Compound & Symmetry & System & Method & Remark & Result \\
\hline
HfO2 & Pca21 & Al on Hf's site next to Sr on Hf's site & HSE & the host may rearrange around Al_Hf–Sr_Hf(+3) & metastable transition level ε(2+/3+) measured from the VBM 0.44 eV; metastable transition level ε(2+/3+) measured down from the CBM 5.64 eV \\
monoclinic ZrO$_2$ & - & defect pair of a Ge dopant on a Zr site and a Ca dopant on a Zr site (Ge$_{\mathrm{Zr}}$–Ca$_{\mathrm{Zr}}$) & r²SCAN & the host may rearrange around Ca_Zr–Ge_Zr(0) & metastable acceptor ionization energy (−/0) 0.72 eV \\
ZrHfO$_4$ & Pc & defect pair of a Zr-site vacancy and a Ta dopant on a Hf site (V$_{\mathrm{Zr}}$–Ta$_{\mathrm{Hf}}$), ordered mixed crystal & HSE & Ta_Hf–v_Zr can rearrange into a lower defect & metastable transition level ε(2−/−) measured from the VBM 2.01 eV; metastable transition level ε(2−/−) measured down from the CBM 3.57 eV; metastable transition level ε(3−/2−) measured from the VBM 1.58 eV; metastable transition level ε(3−/2−) measured down from the CBM 4.00 eV \\
alpha-quartz SiO$_2$ & P3$_2$21 & defect pair of the H interstitial and a Hf dopant on a Si site (H$_{\mathrm{i}}$–Hf$_{\mathrm{Si}}$) & r²SCAN & - & metastable transition level ε(0/+) measured from the VBM 4.65 eV; metastable acceptor ionization energy (−/0) 3.26 eV \\
β-Ga$_2$O$_3$ & - & defect pair of a Ga-site vacancy and a S dopant on an O site (V$_{\mathrm{Ga}}$–S$_{\mathrm{O}}$) & HSE & S_O–v_Ga can rearrange into a lower defect & metastable transition level ε(3−/2−) measured from the VBM 2.96 eV; metastable transition level ε(3−/2−) measured down from the CBM 1.22 eV \\